* TiSi (Pnma), dissolved Rh, rich limits set by the pure elements or spontaneous vacancies, ignoring other compounds: r2SCAN (remark: this method missed its lab check; this route is in doubt) equilibrium activation energy for diffusion by the Si vacancy mechanism, relative to its most stable site (Ti-rich limit) 3.13 eV, equilibrium E_a for Si-vacancy-assisted diffusion from the ground-state site, Si-rich 5.89 eV
* orthorhombic RhSi (Pnma, No. 62), Pd impurity, rich limits set by the pure elements or spontaneous vacancies, ignoring other compounds: optB86b-vdW on r²SCAN geometries (remark: the same calculation in r2SCAN missed its lab check) equilibrium activation energy for diffusion by the Si vacancy mechanism, relative to its most stable site (Rh-rich limit) 2.60 eV, equilibrium E_a for Si-vacancy-assisted diffusion from the ground-state site, Si-rich 7.30 eV
* NiSi2 (Fm-3m), dissolved Pt, rich limits set by the pure elements or spontaneous vacancies, ignoring other compounds: RPBE on r²SCAN geometries (remark: the same calculation in r2SCAN missed its lab check; may not be converged with the cell's size; this route is in doubt) equilibrium activation energy for diffusion by the Si vacancy mechanism, relative to its most stable site (Ni-rich limit) 1.86 eV, equilibrium E_a for Si-vacancy-assisted diffusion from the ground-state site, Si-rich 2.44 eV
* orthorhombic ZrSi2 (Cmcm, No. 63), Al impurity, rich limits set by the pure elements or spontaneous vacancies, ignoring other compounds: PBEsol on r²SCAN geometries (remark: the same calculation in r2SCAN missed its lab check) equilibrium activation energy for diffusion by the Si vacancy mechanism, relative to its most stable site (Zr-rich limit) 1.29 eV, equilibrium E_a for Si-vacancy-assisted diffusion from the ground-state site, Si-rich 2.43 eV